Ga₄P₂NAs (No. 6) by GFN1-xTB (tight binding) -> ΔE_mix vs. Pmm2 Ga₄P₃As and Pmm2 Ga₄N₃As 11.35 meV/atom